{"formula": "α-cristobalite SiO2(101) with 4.9 single silanols per nm²", "case": "band of the Si-O stretch of OH bonded to Si (mixed with the motion of the slab's own bonds; the higher in wavenumber of 2 such; one mode per cell) at the reacting site after the step O-HfCl3* + iPrOH → O-HfCl2(OiPr)* + HCl (earlier: HfCl4 binds at O-H and loses Cl as HCl), 1.6 nm² cell", "xc": "rev-vdW-DF2", "remark": "the product may have lower forms", "mean bond distance of the stretching bonds [angstrom]": 1.627}